Computed values

r²SCAN+U+rVV10 run on Cs2CoAuI6 (Fmmm) finished: formation energy from the elements = -0.79 eV/atom
r²SCAN shifted to the HSE06 gap run on Ag2C2O5 (P1) finished: static refractive index n(0) = 1.79, electronic contribution to the dielectric constant = 3.21, refractive index at a wavelength of 589 nm = 1.82, optical anisotropy Δn in the long-wavelength limit = 0.232, optical birefringence at 589 nm = 0.246, V_d = 40
r²SCAN+rVV10 run on C12H13Cl3N4O (P-1) finished: occupation n_2p per C atom = 2.7, centroid of the occupied C 2p PDOS (E_VBM = 0) = -5.99 eV, occupation n_1s per H atom = 0.7, centroid of the occupied H 1s PDOS (E_VBM = 0) = -6.43 eV, occupation n_2p per O atom = 4.6, centroid of the occupied O 2p PDOS (E_VBM = 0) = -4.64 eV
DFT (r2SCAN) run on Ba3ZrTi2O9 (P-3m1) finished: Pugh ratio (K/G) = 1.57, longitudinal elastic wave velocity (v_l) = 7.24 km/s, shear wave velocity = 4.25 km/s, average acoustic velocity = 4.71 km/s, characteristic Debye temperature Θ = 591 K, amorphous limit of the lattice thermal conductivity = 1.6 W/(m K)
DFT (r2SCAN) run on BaErAgS3 (C2/m) finished: energy spacing of the two uppermost valence bands = 0.50 eV
DFT (r2SCAN) run on YCu4Au (F-43m) finished: mean Bader charge on yttrium atoms = 1.71 e, mean Bader charge on copper atoms = -0.21 e, mean Bader charge on gold atoms = -0.88 e
DFT (r2SCAN) run on LaYPt2Si2 (P-3m1) finished: EFG V_zz (Si) = 1.45 ×10²¹ V/m², asymmetry parameter of the electric field gradient at Si = 0.00
DFT (r2SCAN) run on BaMg4 (I4/mmm) finished: absorptive part of the interband relative permittivity at 3 eV = 5.3, absorptive part of the interband relative permittivity at 5 eV = 1.7